Simulation summary

formula & symmetry & system & theory & remark & result \\
\hline
MgO & - & complex of a vacancy on the magnesium sublattice and a gallium-for-magnesium substitution, charge 0, spin 1/2, about Cs symmetry, nucleus: O with 5 Mg at 2.00 to 2.06 Å, 3.05 Å from the atom with the most spin, mean of 2 alike & r²SCAN on HSE06 geometries & HSE06, which gave the structure, may spread the hole too far; in a test radical the isotropic part was over 25% off the all-electron value & isotropic hyperfine interaction with the oxygen-17 nucleus -6.81 MHz; ¹⁷O dipolar hyperfine coupling T (A∥ = a$_{iso}$ + 2T) -9.31 MHz \\
a-In-Ga-O (cation ratio In:Ga = 1:2) & - & O atom (bonded to 1 In and 2 Ga at 1.90 to 2.15 Å), quenched, defect-free, sample ID 5 & LAK on r²SCAN geometries & such values missed their lab check; a learned potential made the glass & ¹⁷O quadrupole coupling constant (C_Q) 2.87 MHz \\
amorphous oxide with a metal composition of In:Ga:Zn = 1:1:2 & - & Zn atom (bonded to 4 O; to 3 O without the defect; 3.65 Å from the defect) at an O vacancy (charge +2; the missing O was bonded to 4 Zn; nearest metals Zn at 2.2 Å, Zn at 2.5 Å, Zn at 2.6 Å, Ga at 3.3 Å and Ga at 3.6 Å) & LAK on r²SCAN geometries & such values missed their lab check; a learned potential made the glass; the sign means little, as η is near 1 & C_Q (e²qQ/h) of ⁶⁷Zn 32.9 MHz \\
AlN(0001), with three F for every four top Al atoms & - & Ga atom (in C2H6Ga; bonded to 2 C, and to 2 F of the surface) of reacted GaMe3 (split into C2H6Ga (on Al and F) and CH3 (on Al)), coverage 1.00 per nm² & HSE06 ΔSCF on r²SCAN+rVV10 geometries & not checked against measurements; the slab has an unscreened polarization field; other products may be lower & XPS shift ΔE$_B$ of Ga 2p3/2 relative to Ga with 3 C neighbours in trimethylgallium vapour 1.32 eV \\
amorphous Ga-Zn oxide (Ga:Zn = 1:5) & - & O atom (bonded to 4 Zn; 3.70 Å from the defect) at interstitial H (charge +1; as a hydroxyl; nearest metals Zn at 2.3 Å, Zn at 2.4 Å, Zn at 2.4 Å, Ga at 2.6 Å and Zn at 3.1 Å) & HSE06 on r²SCAN geometries & such values missed their lab check; a learned potential made the glass; includes a lasting rearrangement of the glass & ¹⁷O quadrupole coupling constant (C_Q) -1.38 MHz \\
cubic In$_2$O$_3$ & - & complex of a zinc-for-indium substitution and a silicon-for-indium substitution, charge +1, spin 1/2, on the In site with 6 O at a mean 2.19 Å and the In site with 6 O at a mean 2.19 Å, about C1 symmetry, nucleus: O with 1 Si at 1.65 Å and 1 In at 2.33 Å, 2.23 Å from the atom with the most spin & r²SCAN on HSE06 geometries & a lower, rearranged state exists & electric quadrupole interaction constant eQV_zz/h of O-17 6.68 MHz; N↑ − N↓ in the atom's Voronoi cell 0.410 electrons \\
bilayer of GaSe-type Ga2SSe (Se-Ga-Ga-S from the bottom) on GaSe in AbbA AccA stacking & - & stacking notation starts at the bottom, capitals mark anions, common in-plane lattice imposed on the layers & rev-vdW-DF2 & not checked against measurements; sensitive to the choice of valence shells & energy vs. the AbbA BaaB stacking 63.15 meV per unit cell; interlayer distance between facing atomic planes 3.855 angstrom \\
F-terminated bixbyite Y$_2$O$_3$(111) (3.1 F nm⁻²) & - & reaction Y* + 3 F* + 2 PMe3(g) → Y vacancy + YF3(PMe3)2(g) at a top Y atom (originally bonded to 3 O and 3 F), simulation cell with a 1.94 nm² cross-section parallel to the surface & r²SCAN+rVV10 & not checked against measurements & net reaction energy per atom removed 6.61 eV \\
HfSSe (S-Hf-Se from the bottom) on HfS$_2$ bilayer with the top layer displaced halfway from the AbC AbC toward the AbC BcA stacking & - & stacking notation starts at the bottom, capitals mark anions, common in-plane lattice imposed on the layers & HSE06-D3(BJ) on r²SCAN+rVV10 geometries & not checked against measurements; sensitive to the layer spacing, which this method didn't relax & ΔE relative to AbC AbC stacking 34.21 meV per unit cell \\
elementary step Al(CH$_3$)$_2$Cl* → Al(CH$_3$)Cl* + CH$_3$* on the Al-terminated D0₂₃-ZrAl$_3$(110) slab & - & - & RPBE//rev-vdW-DF2 & this method puts whole depositions too far uphill & energy of reaction with all species adsorbed separately -0.20 eV \\
gaseous SiH2(NMe2)2 & - & name: bis(dimethylamino)silane & binary-encounter-Bethe (BEB) theory on Hartree-Fock orbitals with an ωB97M-V threshold & this method missed its lab check & maximum total EI cross section 19.1 Å² \\
clean m-HfO$_2$(001) & - & surface Hf atom (bonded to 5 O, and to F of the adsorbate; 0.8 Å below the adsorbate-free surface's top heavy atom) beside reacted F2 (split into 2 × F (on Hf)), coverage 0.95 × 10¹⁴ cm⁻² & PBEsol ΔSCF on r²SCAN+rVV10 geometries & its lab check passed, but had no case like this; the surface is metastable, as it has a lower form; other products may be lower; less sure for a transition metal in a compound & Hf 4f7/2 CLS relative to the substrate component -0.02 eV \\
α-cristobalite SiO$_2$(101) with 4.9 Q3 silanols (single Si-OH) per nm² & - & reaction O-SiH2(NHtBu)* + OH → O-SiH(NHtBu)(OH)* + H (ligand's substitution by a radical; following O-H* + SiH2(NHtBu)2 → O-SiH2(NHtBu)* + tBuNH2; the grafted Si is bonded to one O of the surface), cell cross-section 1.63 nm² parallel to the surface & RPBE//r²SCAN+rVV10 & not checked against measurements & energy of reaction from isolated reactants to isolated products, at the best site identified -1.55 eV \\
vitreous Al$_3$O$_3$N & - & reaction Al-O + H2 → Al-H + H-O of one molecule with one Al-O bond, at one 1.78 Å bond picked for a low product, with the attacked Al bonded to 4 O and 1 N, and the leaving O to 3 Al at angles of 131° and 134° to the bond & rev-vdW-DF2 on r²SCAN+rVV10 geometries & not checked against measurements; a learned potential made the glass; the search is unsure in glasses with a metal & insertion energy of the intact molecule from the gas phase to a site beside the bond in the empty glass 0.78 eV \\
thermal NiCp(NO)/CH$_3$CH$_2$I/H$_2$ ALD of Ni on Ni(111) & - & doses: 10 Pa for 2 s then 100 Pa for 10 s then 100 Pa for 10 s, with 5 s purges & a mean-field microkinetic model on r²SCAN+rVV10//rev-vdW-DF2 (worse than guessing on published processes) & this model missed its lab check; the model has no sink for the precursor's carbon, so any that stays limits growth; no sign that the precursor is stable & high-temperature end of the ALD window for a scan from 50 to 400 °C 400 °C \\
rutile TiO$_2$ & - & technetium-for-titanium substitution, charge +2, spin 1/2, about C2 symmetry, nucleus: Ti with 6 O at 1.87 to 2.04 Å, 3.04 Å from the atom with the most spin, mean of 2 alike & DD-PBE0 on HSE06 geometries & hardly checked against measurements for such a metal & isotropic part of the ⁴⁷Ti hyperfine tensor -11.3 MHz; A$_{dip}$(⁴⁷Ti) (A∥ = A$_{iso}$ + 2A_dip) -1.14 MHz \\
pre-reaction complex of the gas-phase protolysis Al(CH$_3$)$_3$ + PH$_3$ → Al(CH$_3$)$_2$(PH$_2$) + CH$_4$ & - & spin multiplicity 1 & ωB97X-D3(BJ) & - & r(H–C) for the bond made in the reaction 3.89 angstrom; Mayer bond order for the hydrogen–carbon bond established in the course of the reaction 0.00 \\
monoclinic As$_2$Se$_3$ & C2/m & boron-for-selenium substitution, 4i site, CN = 3 (As), mean d = 2.64 Å & DD-RSH-CAM & a charge may not be stable; a lower state may be missing; a further charge may be stable; this method missed its lab check & highest stable charge state 3 e; lowest stable defect charge state -3 e \\
MgZn3Se4 & P-43m & P on Zn's site, an ordered alloy & DD-RSH-CAM & - & (+1/0) charge transition level above the VBM 2.02 eV; (+1/0) charge transition level below the CBM 1.35 eV; (0/−1) charge transition level above the VBM 2.61 eV; (0/−1) charge transition level below the CBM 0.76 eV \\
a single Pt adatom on Au(111) & - & - & transition-state theory on RPBE with r²SCAN+rVV10's prefactor & the same calculation in r2SCAN+rVV10 missed its lab check on barriers & adatom hop rate per path along the easy diffusion direction at 25 °C 9.8e+09 s⁻¹; adatom hop rate per path along the easy diffusion direction at 100 °C 2.9e+10 s⁻¹; adatom hop rate per path along the easy diffusion direction at 250 °C 1e+11 s⁻¹ \\
2H-WSe$_2$ & P6$_3$/mmc & complex of a molybdenum-for-tungsten substitution and a chlorine-for-selenium substitution, 2H phase, experimental lattice parameters, +1 charge state, Cs symmetry & RPBE & - & mean Cl–W distance (defect Cl to 2 W neighbours) 2.471 angstrom \\
gas-phase ion-pair formation e⁻ + SnCl2(NMe3) → SnCl2⁻ + NMe3⁺ + e⁻ & - & - & CCSD(T)//ωB97X-D3(BJ) & not checked against measurements & 0 K thermochemical threshold energy 7.46 eV \\
hydroxylated wurtzite ZnO(0001), with 5.6 bridging OH per nm² & - & ordered monolayer of the aminosilane C16H37NSi (O-H* + R-SiMe2(NMe2) → O-SiMe2R* + HNMe2, R = dodecyl), molecules packed at 2.22 per nm², 2 to a cell & optB88-vdW on rev-vdW-DF2 geometries & not checked against measurements; the polar slab has an unscreened field & reaction energy per molecule relative to the uncoated surface and gas-phase molecules (negative = favorable) -2.09 eV \\
cubic PtAl$_2$ & Fm-3m & solute Pd atoms, rich limits from the elemental reference phases or the onset of spontaneous vacancy formation, neglecting secondary compound phases & r²SCAN & this method missed its lab check & Q (V_Al mechanism, equilibrium, Pt-rich, from the most stable site) 1.91 eV; equilibrium activation energy Q for diffusion via Al vacancies in the Al-rich limit, measured from its lowest-energy site 6.33 eV \\
HfSiO4 & I41/amd & Si on Hf's site next to Y on Hf's site, charge -2, spin 1/2, about C1 symmetry, nucleus: O with 1 Si at 1.60 Å and 1 Hf at 2.13 Å, 2.48 Å from the atom with the most spin & HSE & - & spin-up minus spin-down p occupation in the atom's PAW sphere 0.031 electrons \\
an antiparallel bilayer of H-WTe2 in AbA CbC stacking & - & sites lettered from the bottom, anions in capitals & HSE06 on r²SCAN+rVV10 geometries & not checked against measurements & computed E$_{gap}$ 1.47 eV \\
amorphous In-Zn oxide (In:Zn = 1:1) & - & Zn atom (neighbours O at 1.89, 2.00, 2.00 and 2.03 Å; nearest metal In at 3.01 Å; 2.49 Å from the defect) at interstitial H (charge +1; as a hydroxyl; nearest metals Zn at 2.5 Å, Zn at 2.5 Å, In at 2.7 Å, In at 3.0 Å and In at 3.0 Å) & HSE06 ΔSCF on r²SCAN geometries & not checked against measurements; a learned potential made the glass; without the cell's charged background, about 0.2 eV higher per unit of positive charge & Zn 2p binding energy relative to the average for zinc in the defect-free film 0.15 eV \\
IrCl(CO)$_3$* dissociation to Ir(CO)$_3$* + Cl* on B/Ir(111) with 21.3 B atoms/nm² & - & 1.03 nm² of surface per periodic cell & harmonic transition-state theory on rev-vdW-DF2 & this method missed its lab check on clean surfaces' barriers; the surface itself rearranges; an adsorbed state may be short-lived; the layer rearranges into a higher form than its reference, and a lower one may exist; the search may have missed a lower arrangement of the layer; no saddle, as the path falls straight to the products; may be too fast, as any rise to the separated fragments isn't counted & log10(k$_f$/s⁻¹) at 200 °C 12.4; log10(k$_f$/s⁻¹) at 300 °C 12.6; log10(k$_f$/s⁻¹) at 400 °C 12.7 \\
a-In-Ga-O (cation ratio In:Ga = 1:1) & - & O atom (bonded to 2 In and 2 Ga; 3.72 Å from the defect) at an O vacancy with one H 3.4 Å away (charge -1; as H on metal; the missing O was bonded to 3 In and 1 Ga; the metals nearest to the vacant site are In at 1.5 Å, In at 2.0 Å, Ga at 2.2 Å, In at 3.3 Å and Ga at 3.6 Å) & LAK on r²SCAN geometries & such values missed their lab check; a learned potential made the glass; metals trap two of the electrons, and in HSE06 such forms are almost never as stable as charge +1 & ¹⁷O quadrupole coupling constant (C_Q) 2.38 MHz \\
NH$_2$/NH-terminated β-Si$_3$N$_4$(0001) (6.0 NH$_2$ nm⁻², 6.0 NH nm⁻²) & - & band of the N-C stretch of CH2 bonded to C and N (mixed with the C-C stretch of CH3 bonded to C; rock of CH3 bonded to C; the lower in wavenumber of 2 such; one mode per cell) at the reacting site after the step N-H* + Hf(NEtMe)4 → N-Hf(NEtMe)3* + HNEtMe, cell covering 1.5 square nanometres & GGA-PBEsol & not checked against measurements; the product may have lower forms; rough, from few k-points & IR band intensity per simulation cell (sum over both field directions parallel to the surface) 53 km/mol \\
SiC & P63mc & Ga on Si's site at the Si core of the Frank partial of vacancy type, 4H polytype, Burgers vector 1/4[0001], line along ⟨11-20⟩, fault plane (0001), lowest core structure found, one defect per 12.3 Å of line & r²SCAN & this method missed its lab check in Si; the clean core has a lower form, which was corrected for & defect–dislocation binding energy at E$_F$ = E$_V$ + 0.57 eV, positive for attraction 2.11 eV; defect–dislocation binding energy at E$_F$ = E$_V$ + 1.74 eV, positive for attraction 0.73 eV \\
amorphous Ga2O3 & - & O atom (neighbours Ga at 1.80 Å (which has 3 O), Ga at 1.83 Å (4 O), Ga at 2.17 Å (5 O); 2.6 Å from the defect) at an O vacancy holding two H (charge 0; as two H on metals; the missing O was bonded to 3 Ga; nearest metals Ga at 1.8 Å, Ga at 1.9 Å, Ga at 2.0 Å, Ga at 2.8 Å and Ga at 3.2 Å) & LAK on r²SCAN geometries & such values missed their lab check; a learned potential made the glass & ¹⁷O quadrupole coupling constant (C_Q) 5.47 MHz; asymmetry parameter η of the electric field gradient tensor 0.28 \\